Calculated properties

B2 FeRh [Pm-3m, cubic] by PBEsol → net magnetic moment μ 2.1 Bohr magnetons per atom; vs expt.: saturation moment per atom = 1.85 μB (CsCl-type, polycrystal, 52.0 at.% Rh; high-temperature ferromagnetic phase, extrapolated to 0 K, magnetization)
Ti<sub>2</sub>ZrBa<sub>3</sub>O<sub>9</sub> [Amm2, orthorhombic], uniaxial strain ε = -2% along [100] by rigid-ion Morse (force field) (remark: doubtful) → total energy per atom referenced to zero strain 3.957 meV atom⁻¹, uniaxial stress (tension positive) -4.835 GPa
InGaAlP3 [Imm2] by PET-OMat-S (machine-learned potential) → Debye temperature Θ<sub>D</sub> from the average sound velocity 386.8 K
PbRuBa<sub>2</sub>O<sub>6</sub> [P4/mmm, tetragonal] by SevenNet-l3i5 (machine-learned potential) → elastic constant C<sub>44</sub> 56.83 GPa
TlMo<sub>6</sub>Te<sub>8</sub> [R-3, rhombohedral] by PET-OMat-S (machine-learned potential) (remark: without LO-TO splitting) → highest optical phonon frequency at Γ 267 1/cm
MoWSe<sub>2</sub>Te<sub>2</sub> [P-6m2, hexagonal], (0001)-plane biaxial strain: +1.5%, cell clamped out of plane by PBE+D3(BJ) → m<sub>e</sub>* 0.66 m0
Mo<sub>2</sub>Zr<sub>3</sub>HfN<sub>6</sub> [P-3m1, trigonal], (11-20)-plane biaxial strain: -0.5% by PBEsol → D(E) averaged from about 0.4 eV below to about 0.4 eV above E<sub>F</sub> 0.418 states/eV per atom, total energy per atom referenced to zero strain 1.147 meV atom⁻¹, ⟨σ<sub>∥</sub>⟩ (tension positive) -3.016 GPa
Al<sub>2</sub>GaN<sub>3</sub> [C222, orthorhombic], (100)-plane biaxial strain: +3% by PBEsol → mean atomic volume 11 Å³/atom
MoSnS<sub>2</sub>Se<sub>2</sub>, 2D form by PBEsol → average nearest-neighbour interatomic distance 2.469 Å, thickness t measured between outermost atomic centres 3.131 Å, lattice parameter a 3.459 Å, lattice parameter b 6.588 Å, ⟨d⟩ from the Mo site to its 6 NNs 2.494 Å
HfZrTi2Ge4Si4 [C222], +0.75% uniaxial strain along [010] by PBEsol → D(E) averaged from about 0.4 eV below to about 0.4 eV above E<sub>F</sub> 0.357 states/eV per atom, total energy per atom referenced to zero strain 0.733 meV atom⁻¹, uniaxial stress (tension positive) 2.475 GPa
ordered Ta<sub>0.25</sub>Nb<sub>0.75</sub>P [Cc, monoclinic], ordered, space group Cc, 50% unlike pairs by r2SCAN (remark: doubtful: it includes the strain energy of another functional's geometry) → relative energy E<sub>rel</sub> (reference: C2 ordering) 0.115 meV atom⁻¹
Al2O3 [R3m], -3% biaxial strain in the (0001) plane by PBE → m<sub>e</sub>* 0.38 m0